crystal & space group & method & remark & energy of mixing from MgO and NiO in the Fm-3m structure [meV/atom] \\
\hline
Mg3NiO4 & Pm-3m & PET-OMat-S (machine-learned potential) & not the ground state & -8.721 \\